- a-SiO2 surface model carrying 1.4 free OH per square nanometre, one impact of a neutral 25 eV Ne atom, incident along the normal, aimed at a point 0.1 Å from the highest Si atom, on a line that passes 1.28 Å from O at the top and 1.96 Å from H 0.1 Å above the top, slab at 0 K, at the moment of the greatest force on the projectile: r2SCAN molecular dynamics (remark: one trajectory, not a mean; a learned potential made the glass) force acting on the projectile 41.4 eV/Å, nearest-neighbour projectile–Si separation dNN 1.25 Å, signed depth of the projectile from the uppermost host atom (positive downward) -0.16 Å
- rearranged form of bare β-Si3N4(0001), one impact of a neutral 25 eV Cl atom, incident along the normal, on a line that passes 1.78 Å from N 0.8 Å below the top and 0.46 Å from Si 1.9 Å below the top, slab at 0 K, at the moment of the greatest force on the projectile: r2SCAN molecular dynamics (remark: one trajectory, not a mean) force acting on the projectile 51.3 eV/Å, nearest-neighbour projectile–Si separation dNN 1.48 Å, signed depth of the projectile from the uppermost host atom (positive downward) 0.56 Å, instantaneous projectile kinetic energy 6.66 eV